PET-OMAD-S (machine-learned potential) predicts that La₂Ir₃CuGa₄ in P4̄m2, no. 115 (+1% biaxial strain parallel to (110)) has a volume of 18 Å³/atom.